Simulation summary

an N vacancy with added H near the interface of Si3N4 on the polar faces of GaN, 3.9 Å into the GaN from interface 1, the Ga face, (0001), of GaN against Si3N4 | TASK (remark: one site in one model; the passivant doesn't stay bonded at the defect; the same calculation in HSE06 missed its lab check) | Fermi level position above the GaN VBM where the stable charge state changes between +2 and 0 1.64 eV